DFT results

A neutral Sn antisite on the Al site in AlSnN$_2$H [P$\bar{6}$m2] (30-atom cell) was studied in GGA-PBEsol (remark: doubtful), where its total spin magnetic moment of the cell equals 0.124 μB and its max. atomic spin moment m$_s$ equals 0.015 μB.
Within GGA-PBEsol, a substitutional In impurity at the Zn site (site 2 of 4) in Zn$_3$S$_2$Se [R3] (1 in 12) (remark: doubtful: the moment doesn't fit the electron count, so bands are partly filled on this k-mesh) is found to have a total spin magnetic moment of the cell of 0.777 μB and a max. atomic spin moment m$_s$ of 0.210 μB.